Simulation summary

| compound | space group | case | theory | remark | result |
|---|---|---|---|---|---|
| ordered Hf0.5Zr0.5O2 | Pc, No. 7 | W_Hf–V_Zr center, polar orthorhombic phase, Hf and Zr in alternate (001) planes, charge -3, spin 1/2, about C1 symmetry, nucleus: O with 1 W at 1.77 Å and 1 Zr at 2.20 Å, 1.77 Å from the atom with the most spin | DD-PBE0 on HSE06 geometries | - | isotropic ¹⁷O hyperfine constant A_iso 1.84 MHz; electron–nuclear dipolar coupling constant T for ¹⁷O (A∥ = A_iso + 2T) -3.09 MHz; ¹⁷O nuclear quadrupole coupling e²Qq/h 1.32 MHz; spin density integrated over the atom's Voronoi cell -0.014 electrons |
| boron interstitial in the subsurface region of Rh(100) | - | B in its lowest-energy position at depths up to 2.15 Å, 1.7 atoms nm⁻² | rev-vdW-DF2 | - | largest host-lattice atomic displacement u_max 0.32 Å; host strain energy E_strain 0.95 eV |
| quartz (silica) | P3_221, No. 154 | Mg_Si–V_O center, μ_tot(q = 0) = 0 μB, μ_tot(q = -1) = 1 μB, q = -1 in a metastable atomic configuration | HSE06 | other motions may carry the capture; one vibration describes it poorly; from an extrapolated curve; such barriers missed their lab check, and real ones can be far lower | Marcus barrier height for hole trapping at the defect with charge -1 0.39 eV |
| cyclo[CH2CH2CH2CHCH]* → cyclo[CH2CH2CHCHCH]* + H* on the Al-terminated (10-11) surface of Ni2Al3 | - | - | harmonic transition-state theory on optB88-vdW//rev-vdW-DF2 | the same calculation in rev-vdW-DF2 missed its lab check on barriers | log10(kf/s⁻¹) at 200 °C 3.9; log10(kf/s⁻¹) at 300 °C 5.5; log10(kf/s⁻¹) at 400 °C 6.7; log10(k_rev/s⁻¹) at 300 °C, per site at unit coverages 4.0; log10 γ at 300 °C, γ = reaction probability per gas-surface collision 0.0 |
| hydroxylated α-Al2O3(1-102) (4.1 terminal OH/nm², 4.1 bridging OH/nm²) | - | band of the symmetric Si-C stretch of CH3 bonded to Si (one mode per cell) at the reacting site after the step O-H* + SiMe3(NMe2) → O-SiMe3* + HNMe2, 1.2 nm² supercell | rev-vdW-DF2 | not checked against measurements; the product may have lower forms | out-of-plane IR intensity per cell 0.4 km/mol |
| post-reactive complex in the gas-phase reaction of TaH3Br2 with H2 to give TaH4Br and HBr | - | singlet state | PW6B95-D3(BJ)//ωB97X-D3(BJ) | not checked against measurements | H − H(separated reactants) at 298 K 157.7 kJ mol⁻¹ |
| clean Ge(001)-(2×1) surface | - | reaction SiHCl3(g) → SiCl3* + H* (dissociative adsorption; SiCl3 goes to the Sn atom and H to the Ge atom) at the two atoms of one dimer (bare Ge and bare Sn), surface cell area 2.56 nm² | transition-state theory on RPBE//r2SCAN+rVV10 | r2SCAN+rVV10 missed its lab check on barriers | log10 r (r in s⁻¹ per free site), from the gas phase at 1 Torr and 300 °C -8.3; log10 r (r in s⁻¹ per free site), from the gas phase at 1 Torr and 400 °C -6.9; log10 r (r in s⁻¹ per free site), from the gas phase at 1 Torr and 500 °C -5.8 |
| surface reaction RuF5(ads) + Al(ads) → RuF4(ads) + AlF(ads) on Al/Ru-terminated RuAl(110) | - | - | harmonic transition-state theory on rev-vdW-DF2 | this method missed its lab check on barriers | 200 °C forward rate constant per site at unit coverages, log10(k/s⁻¹) 13.0; 300 °C forward rate constant per site at unit coverages, log10(k/s⁻¹) 13.1; 400 °C forward rate constant per site at unit coverages, log10(k/s⁻¹) 13.1; log10(k_rev/s⁻¹) at 300 °C, per site at unit coverages -5.4 |